DFT results

At the HSE06 level, Hf4SnPbAs6 (#121) (-0.8% equibiaxial strain in (100)) shows a strain energy per atom of 2.218 meV/atom and a mean in-plane stress (negative in compression) of -2.266 GPa.